Calculated properties

Si(111), with one H on each top Si atom, then modified (added HF: 1.7 per nm²), recoil ejection of F from the surface, kick along the outward normal to the F atom, which has 1 F-Si bond to the surface and lies 0.10 Å below the highest atom, 1.15 nm² cell at 0 K by r2SCAN molecular dynamics (remark: not checked against measurements) → estimated kinetic energy of outward center-of-mass motion of escaped F2(SiH) for a recoil of 4.464 eV 0.19 eV, estimated kinetic energy of outward center-of-mass motion of escaped F2(SiH) for a recoil of 4.758 eV 0.45 eV, estimated kinetic energy of outward center-of-mass motion of escaped F2(SiH) for a recoil of 5.406 eV 0.80 eV, estimated kinetic energy of outward center-of-mass motion of escaped F2(SiH) for a recoil of 8.51 eV 1.27 eV, estimated kinetic energy of outward center-of-mass motion of escaped F2(SiH) for a recoil of 9.499 eV 1.59 eV